Simulation summary

| formula | case | functional | remark | distance from the molecule-derived F to the attacked Si site [Å] |
|---|---|---|---|---|
| hydrogenated amorphous silicon carbide (SiC:H) with 42% H (modelled as Si40C44H60) | reaction Si-CH3 + HF → Si-F + CH4 of one molecule with one Si-CH3 bond, at one 1.88 Å bond picked as typical, with the attacked Si bonded to 4 C, and the leaving C to 3 H and 1 Si at angles of 106°, 108° and 120° to the bond, in the product | r²SCAN+rVV10 | the glass is a bond-switching model | 1.63 |